1. Na₂CuAlAs₂ [Pmc2₁]: HSE06 volume 21.9 Å³ per atom
2. Ac3O4Br [Cm]: r2SCAN volume 22.0 Å³ per atom
3. NaBiF₄ [I4₁/a]: r2SCAN volume 14.2 Å³ per atom
4. RaPdHgIn₂ [I4mm]: r²SCAN+rVV10 volume 27.2 Å³ per atom
5. TiNiSiH [P-6m2]: PBEsol volume 10.4 Å³ per atom
6. Li2CaTiO4 [I-42m]: r2SCAN volume 11.1 Å³ per atom
7. ordered Hf₀.₅Zr₁.₅Sb [P-4m2]: r2SCAN volume 22.5 Å³ per atom
8. Li₂MgCl₄ [Imma]: r2SCAN volume 20.2 Å³ per atom
9. Pd₆S [P-31c]: r²SCAN+rVV10 volume 15.1 Å³ per atom
10. NbP₅O₁₅ [P1]: r2SCAN volume 13.8 Å³ per atom
11. Ag2Al [Pnma]: r2SCAN volume 16.5 Å³ per atom
12. Ba₁₆Re₆O₃₇ [C2/m]: r2SCAN volume 16.1 Å³ per atom
13. ordered Mg₀.₅Hg₁.₅F₃ [R32]: r²SCAN+rVV10 volume 16.2 Å³ per atom
14. Sr3PbO4 [R3m]: r2SCAN volume 17.5 Å³ per atom
15. CsLuO₂ [R3m]: r2SCAN volume 17.7 Å³ per atom
16. NaAcO2 [R-3m]: HSE06 volume 17.6 Å³ per atom